[r²SCAN ΔSCF] m-HfO2(010) clad between Pt(111) electrode layers, Hf atom (bonded to 5 O at 1.99 to 2.22 Å, 1 H at 2.31 Å and 1 Pt at 3.00 Å; bonded to the added H; 3.0 Å into the monoclinic HfO2(010) from the electrode's outer plane) at H on O's site (1.7 Å into the monoclinic HfO2(010) from the electrode's outer plane) in a stack (remark: atoms' shifts narrowly missed their lab check; one small model of the interface; the oxide's binding energies are probably too high): shift in Hf 4f core-electron binding energy (CEBE) on going from HfF4 gas (vacuum-level zero) to the solid (Fermi-level zero) = -8.97 eV
[r²SCAN ΔSCF on HSE06 geometries] Al2O3 (amorphous) on In2O3(001) (bixbyite), added Hf atom (bonded to 6 O at 2.04 to 2.22 Å; 3.7 Å into the bixbyite In2O3 from the interface) at Hf on In's site with added H (charge +2; 3.6 Å into the bixbyite In2O3 from the interface) in a stack (remark: atoms' shifts narrowly missed their lab check; one small model of the interface): difference of the Hf 4f binding energy from that of gaseous HfF4 (the solid's counted from the valence band maximum of bixbyite In2O3, and the gas's from the vacuum level) = -10.20 eV